Calculated properties

* Pm-3m LuMg(110) on P63mc ZnO(11-20): r2SCAN+rVV10 shortest distance across 1.99 Å, interface dipole -0.62 eV
* Si with an amorphous Al$_{0.8}$Si$_{0.2}$O$_{1.6}$ overlayer: dielectric-dependent PBE0 (remark: a learned potential made the glass; this method failed its lab check) theoretical insulator gap 7.534 eV